DFT results

Crystal	Space group	Case	Method	Remark	Result	experiment
Sc₄InN₃	P6₃/mmc, #194	(101̄0) face	DFT-r2SCAN	-	work function 3.0 eV	-
La₂Ni₃	Cmce, #64	interstitial C atom	DFT-r2SCAN	-	binding energy of one added C atom 0.17 eV; volume that one added C atom takes up 12.4 Å³; change of the cell's net moment with one C atom added 0.00 μB	-
CaGaSnN₃	Cc, #9	-	DFT-HSE06	-	volume 14 Å³ per atom	-
La₃Bi₅O₁₂	P1̄, #2	-	r2SCAN+U	-	formation energy -2.3 eV per atom	-
YHfZrO₅Cl	P2₁/c, #14	-	DFT-HSE06	-	calculated least direct gap 5.55 eV	-
RbNaBa₅Sc₄Sn₄	I4mm, #107	-	r2SCAN+rVV10	the magnetic order is undecided	largest atomic moment 0.42 μB; magnetisation 0.00 T; size of the spin polarisation at Fermi level 0.00 %; lead of parallel spins over the best other order -2 meV per magnetic atom	-
Zr6CuAu2	I4/mmm	-	DFT-r2SCAN	-	volume 21 Å³ per atom	-
PrMg2Ni9	R-3m	-	DFT-r2SCAN	-	formation energy -0.2 eV per atom	-
In₈Ga₃AlAs₁₂	I4̄, #82	(106) face	DFT-r2SCAN	-	surface energy 0.6 J/m²	-
Rb₂PrTe₂Br	P3̄m1, #164	-	r2SCAN+rVV10	-	density 4.52 g/cm³; energy above competing phases 4 meV/atom	-
RhPt₂Cu	R3̄m, #166	-	DFT-r2SCAN	-	formation energy -0.1 eV per atom	-
half-Heusler TiCoSb	F-43m	Fe on Co's site	the study of a defect (r2SCAN, against HSE06's band edges)	-	defect's formation energy in mid-gap, under the growth that favours it 0.15 eV	-
TeO₂F₂	P2₁/c, #14	-	r2SCAN+D4	-	formation energy -1.6 eV per atom	-
Mn₄GeP	Pnma, #62	(012) face	DFT-r2SCAN	-	surface energy 1.5 J/m²	-
TlZnScSe₃	P6₃mc, #186	-	DFT-HSE06	-	formation energy -1.2 eV per atom	-
Ba₄ZrO₆	R3̄c, #167	-	DFT-r2SCAN	-	density 6.05 g/cm³; energy above competing phases 53 meV/atom; cohesive energy 5.91 eV/atom	-
Ca2Y4O4TeF6	I4/mmm	-	G0W0 from r2SCAN (with r2SCAN's spin-orbit coupling added)	-	calculated least direct gap by G0W0 with spin-orbit coupling 3.75 eV; calculated excess of the least direct gap over the band gap by G0W0 with spin-orbit coupling 1.24 eV	-
SrPd₂Sn	P6₃/mmc, #194	(101̄2) face	DFT-r2SCAN	-	work function 3.5 eV	-
Li2TiN2	P-3m1	-	DFT-HSE06	-	calculated band gap 1.9 eV	-
LaSiBO5	P21/c	-	DFT-HSE06	-	net magnetic moment 0.0 μB per atom	-
SnO₂ (tin dioxide)	P2₁/c, #14	(101̄) face	r2SCAN+rVV10	-	surface energy 1.8 J/m²	-
Ca₁₂Al₁₄O₃₃ (C12A7)	I4̄, #82	-	DFT-r2SCAN	-	calculated band gap 2.3 eV	Ca12Al14O33 (C12A7, I-43d): band gap = 7.0 eV
B2AsP	P-4m2	(114) surface	DFT-r2SCAN	-	surface energy 1.8 J/m²	-
Tl2Nb4O11	C2	-	r2SCAN+rVV10	-	shear modulus 30 GPa; Young's modulus 79 GPa	-